Calculated properties

According to MACE-MPA-0 (machine-learned potential), H2ZrTeO6 in No. 148 (remark: without LO-TO splitting) has a highest-frequency Γ mode without LO–TO splitting of 1249 cm⁻¹. According to DFT-PBE, SnGeS4 in No. 82 (under uniaxial strain of +2.4% in the [100] direction, other dimensions fixed) (remark: doubtful) has a harmonic average of the effective mass of holes over crystal directions of 1.456 m0. According to DFT-PBEsol, MgCd2SeTe2 in No. 156 (uniaxial strain ε = -2.4% along [1-100]) has a calculated lowest direct bandgap of 0.719 eV. According to DFT-PBEsol, ZnGeN2 in P3m1 has a ΔE relative to Pna21 of 199.6 meV atom⁻¹.